First-principles data

formula & symmetry & case & method & remark & result \\
\hline
AgCu$_{2}$VSe$_{4}$ & P$\bar{4}$2m & - & HSE06+SOC & - & intrinsic σ/τ along the a axis at 900 K 0.00067 ×10¹⁸ per Ω m s; intrinsic σ/τ along c at 900 K 0.0010 ×10¹⁸ per Ω m s \\
SbB3O6 & C2 & at 600 K & r²SCAN & - & lattice thermal conductivity along the a axis within a single 100 nm grain 5.2 W m⁻¹ K⁻¹; κ$_{L}$ ∥ b (within one 100 nm grain) 2.3 W m⁻¹ K⁻¹; single-grain lattice thermal conductivity κ$_{l}$ (c axis, 100 nm grain) 2.4 W m⁻¹ K⁻¹ \\
PtGeSe & Pca2$_{1}$ & - & GW (G0W0@r2SCAN) & - & calculated band gap 0.80 eV \\
V$_{4}$MoMn & P$\bar{3}$m1 & - & r2SCAN+SOC & - & Mn orbital moment for magnetization along the c axis 0.006 μB; Mn orbital moment for magnetization along the a axis 0.009 μB \\
Zr$_{2}$ON$_{2}$ & P1 & $\mathrm{O_{N}}$ defect, Wyckoff site 1a, (x, y, z) = (0.49, 0.8, 0.52), atomic chemical potentials minimizing the defect formation energy & r2SCAN with HSE06 band edges & - & formation energy with the Fermi level at midgap -0.76 eV \\
KH$_{4}$C$_{2}$PO$_{6}$ & P2$_{1}$ & - & r²SCAN & - & rms vibrational amplitude of C in the a direction at 298 K 0.141 Å; rms displacement of C along the b axis at 298 K 0.140 Å; root-mean-square displacement of carbon along the c axis at 298 K 0.123 Å; rms vibrational amplitude of P in the a direction at 298 K 0.129 Å; rms displacement of P along the b axis at 298 K 0.101 Å; root-mean-square displacement of phosphorus along the c axis at 298 K 0.122 Å \\
C$_{24}$H$_{24}$MnN$_{6}$O$_{10}$ & P$\bar{1}$ & - & r2SCAN+SOC & - & MAE per unit volume 0.0022 MJ/m³; magnetocrystalline anisotropy energy 0.0082 meV per magnetic atom \\
PdAuZnAl & P4mm & - & r²SCAN & - & size of the Au NMR quadrupolar coupling C$_{Q}$ 68.7 MHz; position of the highest-frequency peak in the gold NQR spectrum 34.3 MHz \\
ZnMn$_{2}$SnO$_{6}$ & R3 & - & r2SCAN+U & - & single-axis rms displacement u$_{rms}$ (Zn, 0 K) 0.043 Å; single-axis rms displacement u$_{rms}$ (Mn, 0 K) 0.038 Å; single-axis rms displacement u$_{rms}$ (Sn, 0 K) 0.031 Å; single-axis rms displacement u$_{rms}$ (O, 0 K) 0.054 Å \\
Ba$_{8}$IrAg$_{2}$Au & P2/m & Mössbauer signal from 193Ir nuclei & r²SCAN & - & Ir quadrupole splitting -0.48 mm/s; electric field gradient V$_{zz}$ at Ir -3.10 ×10²¹ V/m²; EFG asymmetry (Ir) 0.02 \\
La$_{2}$RhPtGe$_{4}$ & Amm2 & - & r²SCAN & - & electric field gradient V$_{zz}$ at Pt -6.74 ×10²¹ V/m²; EFG asymmetry (Pt) 0.75 \\
C$_{19}$H$_{10}$AuClF$_{4}$NPS & P$\bar{1}$ & - & r2SCAN+rVV10 & - & EFG asymmetry (N) 0.09; electric field gradient V$_{zz}$ at Au -61.9 ×10²¹ V/m²; EFG asymmetry (Au) 0.06 \\
MgZn$_{4}$Se$_{5}$ & P3m1 & conduction electrons & r2SCAN+SOC & - & Seebeck coefficient S at T = 900 K and doping concentration 1e+18 cm⁻³ -386 uV/K; Seebeck coefficient S at T = 900 K and doping concentration 1e+19 cm⁻³ -198 uV/K; Seebeck coefficient S at T = 900 K and doping concentration 1e+20 cm⁻³ -72 uV/K \\
CrMn & Pm$\bar{3}$m & - & r²SCAN & - & Curie temperature (Tc) 1610 K \\
Ge$_{3}$As$_{2}$Te$_{6}$ & R3m & holes & r2SCAN+SOC & The undoped crystal's own electrons and holes change the coefficient by 10 μV/K or more up to 10²⁰ per cm³ at 300 K, up to 10²⁰ at 600 K and up to 10²⁰ at 900 K, and the second set's often at heavier doping and lower temperature too. Those values hang on the overlap, and on giving electrons and holes the same relaxation time. r2SCAN can close a real gap. HSE06 gives these bands no gap & (S²σ/τ)_max at T = 300 K 5.5 ×10¹⁰ W/(m K² s); (S²σ/τ)_max at T = 600 K 6.7 ×10¹⁰ W/(m K² s); (S²σ/τ)_max at T = 900 K 13 ×10¹⁰ W/(m K² s) \\
Ge$_{2}$Sb$_{2}$Se$_{5}$ & P$\bar{3}$m1 & - & r2SCAN+SOC & The undoped crystal's own electrons and holes change the coefficient by 10 μV/K or more up to 10²⁰ per cm³ at 300 K, up to 10²⁰ at 600 K and up to 10²⁰ at 900 K, and the second set's often at heavier doping and lower temperature too. Those values, of which some even have their sign reversed, hang on the overlap, and on giving electrons and holes the same relaxation time. r2SCAN can close a real gap. HSE06 gives these bands no gap & undoped a-axis Seebeck coefficient at 600 K -4 uV/K \\
Y$_{5}$PtAu$_{4}$ & P4/mmm & - & r²SCAN & - & electric field gradient V$_{zz}$ at Pt -1.46 ×10²¹ V/m²; EFG asymmetry (Pt) 0.00 \\
Ca$_{2}$NF & Fd$\bar{3}$m & $\mathrm{O_{F}}$ defect, in the growth limit that most favours this defect & r2SCAN with HSE06 band edges & further charges may be stable & formation energy with the Fermi level at midgap 0.22 eV \\
BaAg$_{7}$F$_{12}$ & Im$\bar{3}$ & - & HSE06 & - & calculated band gap 0.39 eV \\
K2Cu2HgCl6 & C2/m & - & r2SCAN+rVV10 & - & electric field gradient V$_{zz}$ at Hg 14.5 ×10²¹ V/m²; EFG asymmetry (Hg) 0.25; size of the Hg NMR quadrupolar coupling C$_{Q}$ 136 MHz; position of the highest-frequency peak in the mercury NQR spectrum 68.6 MHz \\
SrHgI$_{2}$ & R$\bar{3}$m & - & r2SCAN+rVV10 & - & size of the Hg NMR quadrupolar coupling C$_{Q}$ 10.2 MHz; position of the highest-frequency peak in the mercury NQR spectrum 5.12 MHz \\
c-Zr3N4 & I-43d & neutral Zr vacancy, Zr-rich & r²SCAN & - & energy of formation 8.53 eV \\
NiCo4S8 & F-43m & - & r²SCAN & The state that began with all its spins parallel has lost its moments, and lies 3.7 meV per spin above this order in r2SCAN, which is far less than parallel spins do in the model. So its spins don't follow the model, and none of these values can be relied on & magnetic transition temperature from mean-field theory (MFT) 79 K; T$_{CW}$ -157 K; highest magnon speed 46 km/s \\
MgCo$_{2}$Ge & Fm$\bar{3}$m & - & r2SCAN+SOC & - & MAE per unit volume 0.34 MJ/m³; magnetocrystalline anisotropy energy 0.052 meV per magnetic atom \\